tetragonal S4Sc3 (I4/mmm, no. 139) (ε_biax = -1.6% in the (100) plane) was studied in r²SCAN, where its room-temperature resistivity equals 23.0 micro-ohm cm.
Mg2V2O7 (C2/m) was studied in HSE, where its computed direct band gap equals 4.202 eV.
MnNiPdSe6 (P312) was studied in r²SCAN+rVV10 (remark: not the ground state), where its atomic volume equals 19.7 Å3/atom.
cubic AlNbO4 (aluminium niobate) (F-43m, no. 216) was studied in MS2, where its E_f equals -2.79 eV/atom.
Within PBEsol+D3(BJ), CsK2Rb2F5 (C2/m) (remark: doubtful) is found to have a hole eff. mass (directional harmonic avg.) of 4.342 m_0.
Within PET-MAD-S 1.6 (machine-learned potential), Ta2W4Mo (R-3m) is found to have an atomic volume of 16.4 Å3/atom.
Within HSE, cubic AgCu7 (Fm-3m, no. 225) is found to have an electronic density of states near the Fermi level (within about 0.2 eV) of 0.252 states/eV per atom.
Within GGA-PBEsol, tetragonal Ca3GaZn2 (P4/mmm, no. 123) (ε_biax = +0.5% in the (100) plane) is found to have an atomic volume of 23.7 Å3/atom.
gamma-copper iodide was studied in GGA-PBEsol, where its Hill-averaged Poisson ratio equals 0.352, its aggregate compressional wave velocity VP equals 3.479 km s⁻¹, its transverse elastic wave velocity in the polycrystal equals 1.662 km s⁻¹ and its Debye temperature from elastic constants equals 187.5 K. Experimentally, it has a longitudinal speed of sound of 2.797 km/s (zincblende, single crystal, 300 K, Hill average of single-crystal constants, ultrasonic pulse) and a Debye temperature of 181 K (zincblende).
tetragonal GaRh2Ti (P4/mmm, no. 123) was studied in GGA-PBEsol, where its ρ equals 9.641 g/cc, its nearest-neighbor distance averaged over all atoms equals 2.617 Å, its a-axis length equals 2.914 Å, its length of lattice vector c equals 6.558 Å and its mean bond length between the Ti site and its 12 nearest neighbours equals 2.749 Å.
Within rVV10, 2H-tantalum(IV) sulfide (P6_3/mmc, no. 194) (uniaxial [11-20] strain of -1.5%) is found to have a lowest Γ-point phonon frequency excluding acoustic modes (imaginary reported as negative) of 24.56 cm^-1.
TiHfCu2Ge4 (P4mm) was studied in GGA-PBEsol, where its E_f equals -0.45 eV/atom.
Within LDA+SOC, rocksalt tin(II) telluride (Fm-3m, no. 225) (ε_biax = +1% in the (111) plane) (remark: doubtful: the gap is so narrow that the bands may be crossed or inverted) is found to have a computed direct band gap of 0.210 eV. As measured, unstrained SnTe (NaCl type, Fm-3m) has a band gap of 0.18 eV (at L).
Within r²SCAN+D4+SOC, orthorhombic BaMgN12 (F222, no. 22) is found to have a CBM effective mass of 0.79 m_0.
trigonal Ba3O9Sn2Ti (P-3m1, no. 164) was studied in HSE, where its computed VBM–CBM gap equals 4.43 eV.
Within PET-OMAD-S (machine-learned potential), W3Ir (Pm-3n) (remark: without LO-TO splitting) is found to have a highest Γ-point phonon frequency of 242 cm^-1.